DFT results

Task: estimate the r2SCAN meta-GGA result for an In atom (bonded to 5 O and 1 H; to 6 O without the defect; 2.29 Å from the defect) at an O vacancy holding two H (charge 0; as two H on metals; the missing O was bonded to 4 In; nearest metals In at 2.0 Å, In at 2.2 Å, In at 2.3 Å, In at 2.6 Å and In at 3.7 Å) in amorphous In2O3 (remark: not checked against measurements; a learned potential made the glass; with the core hole its sign may differ).
Answer: initial-state In 1s core-level shift (CLS) from the mean In binding energy in the defect-free film 0.09 eV and In 1s binding energy shift without final-state effects, relative to the same atom in the absence of the defect 0.34 eV

Task: estimate the B3LYP-D4/C-PCM result for Si–O scission (cluster: Si(CH$_{3}$)$_{3}$-OSiH$_{3}$, model for: low-k OSG, etchant: aq. OH⁻) (3 additional explicit water molecules, 1 M etchant, associative mechanism) (remark: this method missed its lab check).
Answer: Gibbs free energy at 25 °C of the upper point relative to the lower point (points taken from the ωB97M-V barrier) 84.5 kJ/mol

Q: What does ωB97M-V/SMD//B3LYP-D4 give for the reaction of H$_{3}$O⁺(aq) with the SiO$_{2}$ model cluster Si(OH)$_{3}$-OSiH$_{3}$ that hydrolyzes the Si–O bond (no further explicit waters, etchant at 1 mol/L, associative path) (remark: this method missed its lab check; with so few waters the separated reactants lie too high, so the etchant seems too reactive)?
A: The gas-phase electronic energy component of the Gibbs free energy of activation at 25 °C is -150.3 kJ/mol, the continuum solvation contribution to the Gibbs energy of activation at 25 °C is 190.0 kJ/mol, the zero-point vibrational energy (ZPVE) contribution to the Gibbs energy of activation at 25 °C is 1.0 kJ/mol, the thermal enthalpy component of the free energy barrier at 25 °C is 0.0 kJ/mol and the ΔG‡ − ΔH‡ at 25 °C (entropic term, −TΔS‡) is 35.5 kJ/mol.

Task: estimate the rev-vdW-DF2 result for the decomposition of adsorbed SiClN(C(CH$_{3}$)(NCH$_{3}$))(CH$_{3}$) to adsorbed SiN(C(CH$_{3}$)(NCH$_{3}$))(CH$_{3}$) and adsorbed Cl over Ni-terminated δ-Ni$_{2}$Si(100) (indexed with b < a < c) (remark: not checked against measurements; the surface itself rearranges).
Answer: reaction energy at infinite separation of the adsorbed species -0.11 eV

Task: estimate the HSE06 hybrid DFT result for substitutional N on the O site (N$_{\mathrm{O}}$) in beta-Ga$_{2}$O$_{3}$ (C2/m) (charge +2, spin 1/2, on the O site with 3 Ga at a mean 1.91 Å, about C1 symmetry, nucleus: Ga with 5 O at 1.92 to 2.09 Å and 1 N at 2.10 Å, 2.1 Å from the atom with the most spin) (remark: the isotropic part lacks core polarization).
Answer: A$_{iso}$(⁶⁹Ga) -54.8 MHz and anisotropic part (A∥ − a$_{iso}$)/2 of the ⁶⁹Ga hyperfine interaction 1.90 MHz

Task: estimate the r2SCAN meta-GGA result for B trapped at a vacancy of Ta in TaN (P-6m2) (B next to 2 N).
Answer: nearest B–N separation 1.49 Å and distance from B to the nearest ideal Ta lattice site (vacant) 1.30 Å

Task: estimate the r2SCAN+rVV10 result for tetragonal (P42/nmc) ZrO2 with Gd on 6.25% of the cation sites and compensating vacancies on 1.56% of the O sites (stress-free, one quasi-random Zr30Gd2O63 cell) (remark: this method missed its lab check).
Answer: ΔE relative to the polar Pca2_1 phase -2.6 meV per formula unit

Task: estimate the LAK ΔSCF on r2SCAN geometries result for an In atom (neighbours O at 2.09, 2.10, 2.11, 2.11 and 2.18 Å; nearest metal In at 3.05 Å; 2.42 Å from the defect) at an O vacancy (charge +2; the missing O was bonded to 2 In, 1 Ga and 1 Zn; nearest metals Ga at 2.2 Å, Zn at 2.4 Å, In at 2.4 Å, In at 3.0 Å and Zn at 3.4 Å) in am-InGaZnO$_{4}$ (remark: not checked against measurements; a learned potential made the glass; without the cell's charged background, about 0.2 eV higher per unit of positive charge).
Answer: In 3d core-level binding energy shift relative to the In average in the defect-free film 0.10 eV

Q: What does transition-state theory on r2SCAN+rVV10 give for the reaction [C5H7O2]* + Mo(C6H6)2 → [C5H7O2]Mo(C6H6)* + C6H6 at a full inhibitor layer of acetylacetone (enol) (bound by Hacac → C5H7O2* + ½ H2; 3.4 per nm²), less one molecule per cell, on clean TiN(100) surface (1.78 nm² periodic slab, gas held at 10 Pa) (remark: not checked against measurements; from a constrained structure, not a true saddle; the top may be a constrained point on the way into the layer; with estimated vibrations)?
A: The log k$_{b}$ (base 10, backward reaction, s⁻¹) at 250 °C is 3.9.

Task: estimate the PBE0-D3(BJ) result for gaseous Mo(CH2CHCH2)Cp(CO)2.
Answer: d$_{min}$(Mo-C), centre to ligand 1.937 Å, largest central-atom-to-ligand Mo-C bond distance 2.394 Å, intrinsic atomic orbital (IAO) charge on the central Mo 0.64 e and Bader atomic charge at the Mo centre 1.33 e

Q: What does LAK on r2SCAN geometries give for 4H-SiC:Bi (P63mc, [Bi] = 3.0×10²¹ cm⁻³, 6.25% of C sites) (neutral dopant in a periodic supercell, hexagonal site with 4 Si neighbors, undoped r2SCAN lattice parameters, 3m site symmetry, without SOC) (remark: not checked against measurements; another form is close in energy, and other methods may prefer it; the valence band edge is ill-defined)?
A: The computed mean energy of the lowest majority-spin impurity band in the gap (above the valence band edge) is 0.38 eV, the computed bottom of the lowest majority-spin impurity band in the gap (above the valence band edge) is 0.02 eV, the computed top of the lowest majority-spin impurity band in the gap (above the valence band edge) is 0.87 eV, the occupation of the lowest in-gap majority-spin impurity band is 100 %, the share on Bi of the lowest majority-spin impurity band in the gap is 31 % and the share on Bi's neighbors of the lowest majority-spin impurity band in the gap is 18 %.

Q: What does RPBE on rescaled r2SCAN geometries give for H$_{\mathrm{i}}$ migration in W (Im$\bar{3}$m) (remark: the same calculation in r2SCAN missed its lab check on activation energies)?
A: The 3D migration energy barrier E$_{m}$ without zero-point correction is 0.20 eV and the 3D diffusion barrier with r2SCAN zero-point correction is 0.16 eV.

Q: What does LAK on r2SCAN geometries give for interstitial H (charge 0; as H on metal; nearest metals Ga at 2.1 Å, Ga at 2.5 Å, In at 2.5 Å, Ga at 2.6 Å and Ga at 3.1 Å) in amorphous In-Ga-O with In:Ga = 1:2 (remark: not checked against measurements; a learned potential made the glass; this form is never the stable one in HSE06)?
A: The overall ESR hyperfine broadening from In, Ga and H nuclei (standard deviation σ) is 25.5 mT, the overall ESR hyperfine broadening from In, Ga and H nuclei (standard deviation σ, single dominant nucleus excluded) is 12.0 mT and the unpaired-spin participation ratio relative to the cell size (about 180 atoms) is 0.021.

Q: What does HSE06 hybrid DFT give for the F-As pair (F$_{\mathrm{i}}$–As$_{\mathrm{Si}}$) in α-quartz SiO$_{2}$ (charge -1, spin 1/2, about C1 symmetry, nucleus: Si with 4 O at 1.59 to 1.63 Å, 3.04 Å from the atom with the most spin) (remark: this charge is never the stable one; the isotropic part lacks core polarization)?
A: The ²⁹Si A-tensor principal component of least magnitude is 7.23 MHz, the intermediate-magnitude principal value of the ²⁹Si hyperfine tensor is 8.41 MHz and the largest-magnitude principal value of the ²⁹Si hyperfine tensor is 9.59 MHz.

Q: What does PBEsol ΔSCF on r2SCAN geometries give for an N atom (bonded to 5 Ti at 2.00 to 2.15 Å; 2.1 Å from the defect's centre; 1.1 Å into the electrode from the electrode's outer plane that the polarization points towards) (the lower in binding energy of 2 such) at a Ti vacancy (in the electrode's outer plane that the polarization points towards) in a stack of TiN(111)/orthorhombic Hf$_{0.5}$Zr$_{0.5}$O$_{2}$/TiN(111) stack with 5.6 additional O atoms per nm² (remark: atoms' shifts narrowly missed their lab check; one small model of the interface; the oxide has a head-to-head domain wall)?
A: The N 1s core-level shift (CLS) referenced to the same atom in the defect-free cell is -0.67 eV, the ΔE$_{B}$^initial(N 1s) vs. the same atom without the defect is -0.58 eV and the contribution of final-state screening to the nitrogen 1s XPS shift compared with the same atom without the defect is -0.09 eV.

Task: estimate the B2GP-PLYP-D3(BJ)//ωB97X-D3(BJ) result for the gas-phase dissociative electron attachment e⁻ + RhCp(NCMe) → Rh(NCMe) + Cp⁻ (NCMe: acetonitrile) (remark: not checked against measurements).
Answer: thermodynamic threshold (T = 0 K) 1.35 eV

Q: What does ωB97M-V//PBE0-D3(BJ) give for the gas-phase reaction Al(N(CH3)2)2I → Al(N(CH3)2)(CH3N)I + CH3 (remark: not checked against measurements)?
A: The ΔH$_{r}$(T = 298 K) is 362.8 kJ/mol.

Q: What does r2SCAN+rVV10 with HSE06 band edges give for substitutional W on the Cd site (W$_{\mathrm{Cd}}$) in wurtzite CdS (growth conditions chosen to minimise the dopant's formation energy, chemical potentials of 0 eV (W) and -0.2 eV (Cd) referenced to the elements) (remark: the defect may not keep this charge in a larger cell; an unsure finite-size correction; not checked against measurements)?
A: The energy of formation for net charge +4 with the electron chemical potential at the VBM is -0.11 eV.

Q: What does r2SCAN ΔSCF on r2SCAN+rVV10 geometries give for a Cl atom (in Cl3Hf; bonded to Hf, and to Zr of the surface; accepting an H bond from O) of the adsorbed product of the step O-H* + HfCl4 → O-HfCl3* + HCl on ($\bar{1}$11)-oriented monoclinic ZrO$_{2}$ after surface hydroxylation (4.5 × 10¹⁴ OH/cm² in bridging sites) (at a coverage of 0.75/nm²) (remark: not checked against measurements; the product may have lower forms)?
A: The Cl 2p3/2 binding energy shift relative to Cl bonded to Hf in gas-phase HfCl$_{4}$ is -2.69 eV, the initial-state Cl 2p3/2 chemical shift referenced to Hf-bonded Cl in the free HfCl$_{4}$ molecule is -1.40 eV and the core-hole screening part of the Cl 2p3/2 CLS relative to Cl bonded to Hf in an isolated HfCl$_{4}$ molecule is -1.29 eV.

Q: What does r2SCAN+rVV10 give for m-ZrO$_{2}$ (space group P21/c) with uncompensated oxygen vacancies at 1.56% of oxygen sites (Zr$_{32}$O$_{63}$ cell, energetically most favorable orientation of this phase when held to the polar phase's (111) plane at 0% equibiaxial strain) (remark: the monoclinic phase is strongly distorted)?
A: The effective coordination number of zirconium is 6.1, the mean bond length at Zr sites is 2.131 Å, the effective coordination number of oxygen is 3.2 and the mean bond length at O sites is 2.134 Å.

Q: What does a collision-limit estimate on ωB97M(2)//PBE0-D3(BJ) give for the gas-phase reaction Zr(MeCp)(OiPr)3 → Zr(MeCp)(OiPr)2 + OiPr (remark: not checked against measurements)?
A: The log10 of the upper-bound first-order rate constant (s⁻¹) in the high-pressure limit at 200 °C is -30.7, the log10 of the upper-bound first-order rate constant (s⁻¹) in the high-pressure limit at 300 °C is -21.9 and the log10 of the upper-bound first-order rate constant (s⁻¹) in the high-pressure limit at 400 °C is -15.7.

Q: What does PBE0-D3(BJ) give for the gas-phase reaction IrCp(chd) + NH3 → Ir(NH2)(chd) + CpH (chd: 1,3-cyclohexadiene) (remark: not checked against measurements)?
A: The 298 K reaction enthalpy is 190.4 kJ/mol and the reaction entropy ΔS$_{r}$ (298 K, 1 bar) is 41 J/(mol K).

Task: estimate the r2SCAN+rVV10//rev-vdW-DF2 result for surface decomposition of HCO* to CO* + H* on the Si termination of NbSi$_{2}$(10$\bar{1}$2) (remark: not checked against measurements).
Answer: reaction energy at infinite separation of the adsorbed species -0.23 eV

Task: estimate the rev-vdW-DF2 result for the reaction Ru(PhEt)(chd)(g) + 8 NH3(g) → Ru(s) + C6H6(g) + 8 HCN(g) + 14 H2(g) (PhEt: ethylbenzene, chd: 1,3-cyclohexadiene) (remark: this method missed its lab check, putting depositions too far uphill).
Answer: reaction energy without zero-point or thermal corrections 17.20 eV, ΔG at 200 °C with each gas at 1 bar 4.89 eV, ΔG at 300 °C with each gas at 1 bar 3.00 eV and ΔG at 400 °C with each gas at 1 bar 1.08 eV